| Crystal | Symmetry | Functional | Result | experiment |
|---|---|---|---|---|
| hexagonal Al2(HPO3)3 | P63/m | r²SCAN | net magnetization 0.00 Bohr magnetons per atom | - |
| RbNaSiO3 | Pc | GGA-PBEsol | net magnetization 0.00 Bohr magnetons per atom | - |
| cubic NaAg3Br4 | Pm-3m | r²SCAN+rVV10 | electron band mass 0.23 m_0 | - |
| trigonal Sc2Tl2C | P-3m1 | PBEsol with the coupling to phonons | Sommerfeld coefficient 7.55 mJ/(mol K²) | - |
| monoclinic TlSbSe2 | P21/m | r²SCAN+rVV10 | net magnetization 0.00 Bohr magnetons per atom | - |
| KTe | P63/mmc | GGA-PBE | net magnetization 0.00 Bohr magnetons per atom | - |
| hexagonal AgZn3 | P63/mmc | r²SCAN | formation energy from the elements -0.03 eV per atom | - |
| hexagonal Rb2W4O13 | P6 | r²SCAN | minimum principal strain per unit electric field along the polar axis -17.0 pC/N; max. thickness-shear k² 21.3 %; largest thin-film transverse piezoelectric coefficient e31,f 2.60 C m⁻²; (e31,f²/ε)_max 24.1 GPa | - |
| SnPO3F | P1 | r²SCAN | total (electronic + ionic) dielectric constant 5.9 | - |
| cubic Li2Te | F-43m | HSE06 | computed E_g (direct) 4.00 eV; mass per unit volume 3.77 g/cc; ΔE vs. competing phases 150 meV per atom | Li2Te (fluorite, Fm-3m): density 3.39 g/cm³ (X-ray) |
| monoclinic HgCl·H2O | C2 | the Bethe-Salpeter equation (on r²SCAN's bands) | E_b^BSE (lowest singlet exciton) 0.951 eV; energy of the first bright exciton relative to the lowest singlet exciton 0.000 meV; first bright exciton's total oscillator strength 5.85 per nm³; ΔE_ST 554.2 meV | - |
| hexagonal Lu3Y7In6 | P-62m | r²SCAN | mass per unit volume 6.62 g/cc; ΔE vs. competing phases 39 meV per atom; cohesive energy of the solid 4.01 eV per atom; total DOS at the Fermi energy 1.10 per eV per atom | - |
| cubic KMoO3 | Pm-3m | r²SCAN, from the optical spectrum | intraband plasma energy ħω_p 5.08 eV | - |
| Hf2SbN2 | P-3m1 | r²SCAN | mass per unit volume 10.24 g/cc; cohesive energy of the solid 6.44 eV per atom; total DOS at the Fermi energy 0.23 per eV per atom | - |
| monoclinic TlUVO6 | P21/c | r²SCAN | computed E_g (direct) 1.77 eV | - |
| tetragonal BaAl2ThO6 | P4/mmm | r²SCAN | mean atomic volume 11.2 A^3/atom | - |
| TiOsS | F-43m | r²SCAN | mass per unit volume 9.37 g/cc; ΔE vs. competing phases 762 meV per atom; cohesive energy of the solid 5.59 eV per atom; total DOS at the Fermi energy 0.04 per eV per atom | - |
| L-SbOF | Pnma | rev-vdW-DF2 | computed E_g (direct) 3.50 eV | - |
| LiScSi | P-62m | r²SCAN, from the Fermi surface | mean plasma energy ħω_p 1.65 eV | - |
| hexagonal Pa14Ni8Cu42Al | P-6 | r²SCAN, from the Fermi surface | mean plasma energy ħω_p 1.07 eV | - |
| Mg3Hg2 | P4/mbm | GGA-PBE | net magnetization 0.00 Bohr magnetons per atom | - |
| ThAs2 | P4/nmm | LDA | formation energy from the elements -1.07 eV per atom | - |
| rhombohedral InSe | - | rev-vdW-DF2 | mean atomic volume 29.8 A^3/atom | - |
| orthorhombic NaCaTa2O6 | Amm2 | r²SCAN+rVV10 | net magnetization 0.00 Bohr magnetons per atom | - |